Calculated properties

* TiV2S4 (space group Pmna): r²SCAN net magnetization 0.00 μ_B/atom
* UMn₂B₂ (space group No. 139): r²SCAN formation energy from the elements -0.25 eV per atom
* RbF·2H₂O (space group No. 42): r²SCAN net magnetization 0.00 μ_B/atom
* TaCuAlH (space group No. 129): r²SCAN formation energy from the elements -0.14 eV per atom
* ScPt₂Ga (space group No. 225): PBE net magnetization 0.00 μ_B/atom
* Cs₄Ag₂F₁₃ (space group No. 65): r²SCAN net magnetization 0.16 μ_B/atom
* YOI (space group No. 129): vdW-DF-cx volume 23.2 Å³/atom
* Rb2AgNiF5 (space group P4/mmm): r2SCAN+U formation energy from the elements -2.36 eV per atom
* ordered Na₀.₅Li₀.₅CuO (space group No. 44): r²SCAN formation energy from the elements -1.16 eV per atom
* LaNiAs (space group No. 198): r²SCAN volume 21.0 Å³/atom
* RbScSe₂ (space group No. 166): r2SCAN+rVV10 mass per unit volume 4.42 g cm⁻³, formation energy ΔEcp relative to the most competing phases -64 meV/atom, E_coh per atom 4.48 eV per atom
* H3PO (space group R3m): r2SCAN+D4 mass per unit volume 1.75 g cm⁻³, formation energy ΔEcp relative to the most competing phases 97 meV/atom
* HgAuBr3 (space group Cc): r2SCAN+rVV10 modulus of rigidity 5 GPa, tensile modulus 13 GPa
* Ag₃Sb (space group No. 194): PBEsol formation energy from the elements 0.02 eV per atom [measured: Ag3Sb (phase not stated): formation enthalpy = -23 kJ/mol, or -0.0596 eV/atom (298 K)]
* MoBr2F (space group C2/m): r2SCAN+rVV10 calculated band gap 1.77 eV
* KMgAlP₂ (space group No. 66): LAK volume 23.8 Å³/atom
* LiRhB (space group No. 194): r²SCAN formation energy from the elements -0.19 eV per atom
* Re₃N (space group No. 187), no spin: r²SCAN volume 12.2 Å³/atom
* CuGa₅S₄ (space group No. 82): r²SCAN mass per unit volume 4.34 g cm⁻³, formation energy ΔEcp relative to the most competing phases 95 meV/atom, E_coh per atom 3.54 eV per atom
* Ba₂AgNbO₆ (space group No. 225): r²SCAN maximum on-site magnetic moment 0.63 μB, saturation magnetic polarisation Js 0.00 T, ferromagnetic stabilization energy relative to the lowest competing magnetic order -105 meV per magnetic atom
* MgAgAu (space group P-3m1): r²SCAN volume 17.6 Å³/atom
* SrCa5P4 (space group P-3m1): HSE06 calculated direct band gap 2.76 eV, mass per unit volume 2.48 g cm⁻³
* SrBiO2Cl (space group Cmcm): r2SCAN+rVV10 volume 19.6 Å³/atom
* MgNiTc2O6 (space group R3): r2SCAN+U mass per unit volume 5.92 g cm⁻³, formation energy ΔEcp relative to the most competing phases 26 meV/atom